Calculated properties

We ran r2SCAN on the recoil ejection of Au from the surface of bare Au(100) (kick along the outward normal to the Au atom, which has 8 Au-Au bonds to the surface and is outermost, 1.35 nm² cell at 0 K) and found that its mean length of its Au-Au bonds to the surface before the kick is 2.89 Å, its pre-recoil Bader charge QB of the Au that receives the kick is -0.04 e and its average net atomic charge (Bader) per Au atom bonded to it before the recoil is applied is 0.00 e.